Computed values

We ran PBE0 on V$_{2}$Mg$_{3}$O$_{8}$ (space group No. 64) (+2.4% uniaxial strain parallel to [001]) and found that its theoretical band gap is 5.73 eV. In experiments on unstrained V2Mg3O8 (Cmce), the optical gap is 3.85 eV (fundamental absorption boundary, optical absorption).